First-principles data

indium gallium zinc oxide InGaZnO4 [P2/m], O monovacancy paired with an interstitial H atom (V_O–H_i), Ga and Zn ordered in rows, charge +1, Cs symmetry, local vibrational mode: the 2nd highest of 3; r2SCAN; fraction of the mode's kinetic energy localized on the defect's H atom: 0.97
bixbyite In2O3 [Ia-3], P on O's site, charge +1, C1 symmetry, local vibrational mode: the only one, mainly a stretch of O-P; r2SCAN; fractional contribution to the kinetic energy of the mode from one oxygen atom located 1.70 Å from the defect phosphorus: 0.66; fraction of the mode's kinetic energy localized on the defect's P atom: 0.27; angle between ⟨110⟩ and the displacement of the defect P atom: 4 degrees
beta-Si3N4 [P63/m], P on Si's site next to P on Si's site, charge -2, C1 symmetry, local vibrational mode: the highest of 4 found about its light atoms, mainly a stretch of N-P; r2SCAN (remark: further local modes may be missing); fractional contribution to the kinetic energy of the mode from one nitrogen atom located 1.53 Å from the defect phosphorus: 0.75; fraction of the mode's kinetic energy localized on the defect's P atom: 0.17; kinetic energy fraction of the mode localized on a Si atom near the defect: 0.03
θ-Al2O3 [C2/m], F substituting for O paired with an interstitial H atom (F_O–H_i), charge 0, at a 3-fold site of O, C1 symmetry, local vibrational mode: the 2nd highest of 3; r2SCAN; fraction of the mode's kinetic energy localized on the defect's H atom: 0.97